Calculated properties

compound	symmetry	case	theory	remark	result
In3GaO6	R3	-	PBE	-	CBM effective mass 0.15 mₑ
ZnSnSSe	R3m, #160	-	LDA	-	atomic volume 23.0 Å^3/atom
Sb4Ga3AlN8	P3m1	-	LDA	-	D(E) averaged from about 0.4 eV below to about 0.4 eV above EF 0.261 states/eV per atom
TiSeTe	-	two-dimensional crystal, lattice fixed to that of HfSeTe	PBE	doubtful	WF 4.94 eV
ordered Mg₀.₇₅Cd₀.₂₅O	Cm, #8	6 GPa	PBEsol	-	CBM effective mass 0.30 mₑ
ordered CdI₁.₅Cl₀.₅	R3̄m, #166	-	PBEsol+D3(BJ)	-	CBM effective mass 0.44 mₑ
NbLuO₄	P4̄m2, #115	12 GPa	PBEsol	doubtful	theoretical VBM–CBM gap 1.68 eV
Zn₃As₂S₂Cl₈	C2/m, #12	4 GPa	HSE06@PBE	-	theoretical smallest direct gap 3.549 eV
ReWSe₄	P6̄m2, #187	-	PBE+D3(BJ)	-	atomic volume 19.6 Å^3/atom
ordered In₀.₅Ga₀.₅As₀.₅Sb₀.₅	Ima2, #46	-	PBE0	doubtful: it includes the strain energy of another functional's geometry	energy per atom referenced to the Pmm2 atomic arrangement -0.044 meV atom⁻¹
BeCo₂Ti	Fm3̄m, #225	-	PBE	doubtful	D(E) averaged from about 0.2 eV below to about 0.2 eV above EF 0.162 states/eV per atom
Pb₂ScSbO₆	P4/mmm, #123	biaxially strained by +3.6% in the (100) plane	HSE06	-	theoretical VBM–CBM gap 3.17 eV